Simulation summary

a-In-Zn-O (cation ratio In:Zn = 1:3), In atom (with a share of the trapped electrons; neighbours O at 2.16, 2.20, 2.27, 2.36 and 2.44 Å; nearest metal Zn at 3.07 Å; 1.9 Å from the defect) at an O vacancy (charge 0; the missing O was bonded to 2 In and 1 Zn; nearest metals Zn at 1.6 Å, In at 1.9 Å, In at 2.3 Å, Zn at 2.7 Å and Zn at 3.1 Å) by r2SCAN (remark: such values missed their lab check, which had only other elements; a learned potential made the glass; it may ionize in a larger cell) → ¹¹⁵In NMR quadrupolar coupling parameter C_Q 208 MHz, EFG asymmetry parameter η 0.61
an N vacancy near the interface of SiO2 on Si3N4, 6.2 Å into the amorphous Si3N4 from interface 2, at a site bonded to 3 Si by HSE06 (remark: one site in one model) → net spin magnetic moment in charge state 0 1 Bohr magnetons, shortest Si···Si separation across the vacancy, charge state 0 2.85 Å, maximum Hirshfeld spin moment on a single atom (Si), charge state 0 0.58 Bohr magnetons
non-crystalline In–Ga–Zn oxide with [In]:[Ga]:[Zn] = 5:1:3, In atom (neighbours O at 2.03, 2.10, 2.25 and 2.26 Å; H at 1.85 Å; nearest metal Zn at 3.10 Å; 1.85 Å from the defect) at an O vacancy holding one H (charge +1; as H on metal; the missing O was bonded to 3 In and 1 Zn; nearest metals In at 1.9 Å, In at 2.5 Å, In at 2.5 Å, Zn at 2.6 Å and In at 3.3 Å) by r2SCAN (remark: not checked against measurements; a learned potential made the glass; includes a lasting rearrangement of the glass; without the cell's charged background, about 0.2 eV higher per unit of positive charge; with the core hole its sign may differ) → initial-state In 1s core-level binding energy shift relative to the In average in the defect-free film 0.37 eV, In 1s binding energy shift in the initial-state approximation, relative to the same atom without the defect 0.12 eV
NiSi(010) (clean surface, Pnma indexing, b = shortest axis), surface Si atom (bonded to 4 Ni and Si, and to Al of the adsorbate; 0.2 Å above the adsorbate-free surface's top heavy atom) beside reacted AlMe2(OiPr) (split into C4H10AlO (on Ni and Si) and CH3 (on Si)), coverage 0.44 × 10¹⁴ cm⁻² by PBEsol ΔSCF on r2SCAN+rVV10 geometries (remark: its lab check passed, but had no case like this; the thin slab distorts; the surface is metastable, as it has a lower form; other products may be lower) → Si 2p3/2 core-electron binding energy (CEBE) from EF on a scale anchored to one measured line 98.99 eV, Si 2p3/2 binding energy shift relative to the substrate peak -0.77 eV